Computed values

Q: What does HISS + one-dimensional multiphonon theory with HSE06 coupling give for the S_Si–Niᵢ center in diamond cubic elemental silicon (spin magnetic moments of 1 and 0 μB in charge states +1 and 0, respectively, metastable in charge state +1) (remark: it has rearranged away from the named sites; from an extrapolated curve; other routes probably dominate; such values missed their lab check badly, and real capture can be far faster)?
A: The direct multiphonon electron capture cross-section at 300 K, charge state +1 is 4.2e-16 cm².

Task: estimate the BEEF-vdW + harmonic transition-state theory on rescaled rev-vdW-DF2 geometries and vibrations result for phosphorus in-diffusion at Ir(111) (1.7 P atoms/nm², from its most stable site on the surface to that 2.15 to 4.3 Å deep) (remark: not checked against measurements; the saddle leads to a state with a displaced host atom).
Answer: log₁₀(k/s⁻¹) at 200 °C -41.3, log₁₀(k/s⁻¹) at 300 °C -31.9 and log₁₀(k/s⁻¹) at 400 °C -25.3

Q: What does ωB97M-V/SMD//B3LYP-D4 with 12 explicit outer waters give for [AuCl₄]⁻ dissolved in water (square-planar configuration, multiplicity 1)?
A: The total charge on the outer waters from IAO population analysis is -0.13 e.

Task: estimate the DFT (r2SCAN) result for an H atom (of a hydroxyl; nearest O at 0.964 and 2.64 Å; its O has Ga at 1.95 Å (which has 5 O), In at 2.28 Å (6 O)) at interstitial H (charge -1; as a hydroxyl; nearest metals Ga at 2.4 Å, Zn at 2.8 Å, In at 2.9 Å, Ga at 3.0 Å and Ga at 3.2 Å) in InGaZnO₄ in a low-density amorphous state at 5.24 g/cm³ (remark: such values missed their lab check, which had only other elements; a learned potential made the glass; it may ionize in a larger cell; metals trap two of the electrons, and in HSE06 such forms are almost never as stable as charge +1; includes a lasting rearrangement of the glass).
Answer: C_Q(²H) 0.309 MHz and quadrupole asymmetry parameter η 0.05

Task: estimate the transition-state theory on rev-vdW-DF2//r2SCAN+rVV10 result for the reaction MoO2Cl2 → MoOCl2* + O* at a full inhibitor layer of 1-hexyne (bound by BuCCH → C6H9* + ½ H2; 5.9 per nm²) on pristine Mo(110) (1.54 nm² slab cell, gas phase at 10 Pa) (remark: not checked against measurements; from a constrained structure, not a true saddle; the inhibitors move aside, over an unknown barrier; the top may be a constrained point on the way into the layer; with estimated vibrations).
Answer: Arrhenius activation energy of the surface reaction starting from the adsorbed state at 400 °C 2.81 eV, log10 of the forward rate constant from the adsorbed state (s⁻¹) at 400 °C -8.9, log k_b (base 10, backward reaction, s⁻¹) at 400 °C -12.6 and log10 of the fraction of impinging molecules that react at 400 °C -23.5

Q: What does B2GP-PLYP-D3(BJ)//ωB97X-D3(BJ) give for the gas-phase reaction e + NCO → CN + O⁺ + 2e (parent molecule: the neutral radical of the isocyanato ligand) (remark: not checked against measurements)?
A: The thermochemical threshold E_th(0 K) is 19.55 eV.

Task: estimate the RPBE + transition-state theory with r2SCAN vibrations result for monoclinic CuAl in C2/m (Cu excess of 0.2 at.%, monoclinic cell setting with β = 125°) (remark: the same calculation in r2SCAN missed its lab check on diffusion in compounds; leaves out a mechanism that could be faster; a lower path may exist).
Answer: Arrhenius activation energy of the a-axis net-transport diffusion coefficient (not the tracer one) of Al at 300 °C 1.44 eV, log10 of the mass-transport (non-tracer) diffusion coefficient of Al along the a axis in cm²/s at 100 °C -21.5, log10 of the mass-transport (non-tracer) diffusion coefficient of Al along the a axis in cm²/s at 300 °C -14.6 and log10 of the mass-transport (non-tracer) diffusion coefficient of Al along the a axis in cm²/s at 400 °C -12.8

Q: What does transition-state theory with Eckart tunneling on PW6B95-D3(BJ)//ωB97X-D3(BJ) give for the gas-phase silylation Pt(MeCp)(CH3)3 + SiH4 → Pt(SiH3)(CH3)3 + MeCpH (MeCpH: 1-methylcyclopentadiene) (remark: not checked against measurements)?
A: The base-10 logarithm of the limiting high-pressure rate constant k_∞ in cm³ molecule⁻¹ s⁻¹ at 100 °C is -33.7, the base-10 logarithm of the limiting high-pressure rate constant k_∞ in cm³ molecule⁻¹ s⁻¹ at 200 °C is -29.6, the base-10 logarithm of the limiting high-pressure rate constant k_∞ in cm³ molecule⁻¹ s⁻¹ at 300 °C is -26.8 and the base-10 logarithm of the limiting high-pressure rate constant k_∞ in cm³ molecule⁻¹ s⁻¹ at 400 °C is -24.8.

Task: estimate the hybrid DFT (HSE06) result for Cl at the S site of monolayer PdS₂ in the pentagonal phase (free-standing) (remark: such sites, shapes and spins missed their lab check).
Answer: N_↑ − N_↓ (q = -1) 0.0 Bohr magnetons, d_NN(Cl–Pd), q = -1 2.38 Å and Q_B(Cl) at q = -1 -0.45 e

Task: estimate the HISS result for a Mn_La center in hexagonal lanthanum sesquioxide (total magnetic moment 1 μB for q = +3 and 2 μB for q = +2) (remark: the spin is unsure; may be a broken-symmetry spin state; the host also self-traps holes; such values missed their lab check).
Answer: vertical absorption energy for exciting a valence band electron to the defect at charge +3 2.28 eV

Task: estimate the r2SCAN+rVV10 result for wurtzite AlN co-doped with Ca (16.7% of cation sites) and Ti (16.7% of cation sites) ((0001) film, 0% epitaxial strain, one Al₃₂Ca₈Ti₈N₄₈ SQS supercell).
Answer: mean Al charge state from Bader partitioning, positive for electron loss 2.49 e, mean Ca charge state from Bader partitioning, positive for electron loss 1.43 e, mean Ti charge state from Bader partitioning, positive for electron loss 2.02 e and mean N charge state from Bader partitioning, positive for electron loss -2.23 e

Q: What does ωB97X-D3(BJ) give for gaseous Mo(CO)4(PMe3)⁻ (doublet, anion of: tetracarbonyl(trimethylphosphine)molybdenum)?
A: The highest CO ligand spin population (Hirshfeld) is 0.25 and the net spin population on the trimethylphosphane ligand from Hirshfeld partitioning is 0.08.

Q: What does DFT (r2SCAN) give for HfO₂:Ba (Pca2₁, 6.25% cation-site substitution, 3.12% of O sites vacant for charge balance) (zero external stress, one Hf₃₀Ba₂O₆₂ SQS supercell, one domain, index 1 for the long axis and 3 for the polar axis, pointing along P relative to fluorite) (remark: not checked against measurements)?
A: The elastic stiffness C11 is 337 GPa, the elastic stiffness C22 is 337 GPa, the elastic stiffness C33 is 352 GPa, the elastic stiffness C23 is 109 GPa, the elastic stiffness C13 is 96 GPa and the elastic stiffness C12 is 119 GPa.

Q: What does PBEsol ΔSCF on r2SCAN geometries give for a B_N center in c-boron nitride (charge -2, atom: B with 4 B at 1.58 Å, part of the defect) (remark: such values missed their lab check, which had only other elements)?
A: The B 1s core-electron binding energy shift (ΔCEBE) relative to the pristine lattice is -9.61 eV.

Task: estimate the r2SCAN-D4/SMD//B3LYP-D4 result for the breaking of the Si-O bond in a cluster model of SiO₂, SiF₃-OSiH₃, on reaction with HCl in the aqueous phase (3 additional explicit water molecules, 1 M preassociated etchant, associative pathway) (remark: this method missed its lab check).
Answer: ΔG(INT3, adduct) vs. separated reactants at 25 °C 54.4 kJ/mol, Gibbs free energy of TS4 (Si–O cleavage and H transfer) relative to the separated reactants at 25 °C 79.3 kJ/mol and product-complex free energy at 25 °C, referenced to the free reactants 52.1 kJ/mol

Task: estimate the DLPNO-CCSD(T)/CBS//B3LYP-D4 plus ωB97M-V/SMD solvation result for the aqueous reaction of H₃PO₄ with Si(NH₂)₂(OH)–NHSiH₃ (a molecular model of silicon nitride) to cleave the Si–N linkage (with 3 extra explicit water molecules and 1 M etchant, via an associative route) (remark: this method missed its lab check; probably overstates the barrier, as another protonated group would leave first; ωB97M-V's Si-N barriers are far below those from measured etch rates).
Answer: Gibbs energy of activation at 25 °C taken as the largest increase from the reactants or any preceding minimum on or off the reaction path 61.5 kJ/mol and log10(k_Eyring/s⁻¹) per bond at 25 °C with 1 mol/L etchant 2.0